DFT results

crystal & theory & remark & result & experiment \\
\hline
AlP(110) (F-43m) grown on Ge(110) (Fd-3m) & r2SCAN+rVV10 with HSE06 band edges & this method missed its lab check & conduction-band edge of AlP above that of Ge -0.37 eV & - \\
InAs(110) (F-43m) grown on CdS(110) (F-43m) & r2SCAN+rVV10 with HSE06 band edges & this method missed its lab check & conduction-band edge of InAs above that of CdS -0.43 eV & - \\
CuInSe2(110) (I-42d) grown on CuGaTe2(110) (I-42d) & r2SCAN+rVV10 with dielectric-dependent hybrid r2SCAN band edges & this method missed its lab check & conduction-band edge of CuInSe2 above that of CuGaTe2 -0.85 eV & - \\
Ge(110) (Fd-3m) grown on GaAs(110) (F-43m) & r2SCAN+rVV10 & this method missed its lab check & conduction-band edge of Ge above that of GaAs 0.01 eV & the interface of Ge with GaAs: conduction band offset 0.27 eV (in size) \\
Si(110) (Fd-3m) grown on CuGaSe2(110) (I-42d) & HSE06 hybrid DFT & this method missed its lab check & conduction-band edge of Si above that of CuGaSe2 -0.01 eV & - \\
ZnTe(110) (F-43m) grown on AlSb(110) (F-43m) & r2SCAN+rVV10 & this method missed its lab check & conduction-band edge of ZnTe above that of AlSb -0.02 eV & - \\
CuInSe2(110) (I-42d) grown on Ge(110) (Fd-3m) & HSE06 hybrid DFT & this method missed its lab check & conduction-band edge of CuInSe2 above that of Ge -0.73 eV & the interface of Ge with CuInSe2: conduction band offset 0.25 eV (in size, amorphous Ge on fractured CuInSe2, staggered gaps, photoemission) \\
ZnTe(100) (F-43m) grown on CdS(100) (F-43m), fit 2 & r2SCAN+rVV10 with dielectric-dependent hybrid r2SCAN band edges & this method missed its lab check & conduction-band edge of ZnTe above that of CdS 1.20 eV & - \\
ZnSe(100) (F-43m) grown on AlAs(100) (F-43m), fit 2 & HSE06 hybrid DFT & this method missed its lab check & conduction-band edge of ZnSe above that of AlAs 0.20 eV & - \\
InP(110) (F-43m) grown on CuGaTe2(110) (I-42d) & r2SCAN+rVV10 with dielectric-dependent hybrid r2SCAN band edges & this method missed its lab check & conduction-band edge of InP above that of CuGaTe2 -0.40 eV & - \\
F-43m AlSb(110) on I-42d CuAlTe2(110) & HSE06 hybrid DFT & this method missed its lab check & conduction-band edge of AlSb above that of CuAlTe2 -0.20 eV & - \\
CuInSe2(110) (I-42d) grown on BeTe(110) (F-43m) & r2SCAN+rVV10 & this method missed its lab check & conduction-band edge of CuInSe2 above that of BeTe -1.88 eV & - \\
GaN(110) (F-43m) grown on SiC(110) (F-43m) & HSE06 hybrid DFT & this method missed its lab check & conduction-band edge of GaN above that of SiC -0.14 eV & the interface of SiC with GaN: conduction band offset 0.62 eV (in size, on 6H-SiC, type-II) \\
BeSe(110) (F-43m) grown on CuAlS2(110) (I-42d) & HSE06 hybrid DFT & this method missed its lab check & conduction-band edge of BeSe above that of CuAlS2 0.07 eV & - \\
AlAs(110) (F-43m) grown on InP(110) (F-43m) & HSE06 hybrid DFT & this method missed its lab check & conduction-band edge of AlAs above that of InP 0.41 eV & - \\
GaP(110) (F-43m) grown on AlP(110) (F-43m) & r2SCAN+rVV10 & this method missed its lab check & conduction-band edge of GaP above that of AlP 0.49 eV & - \\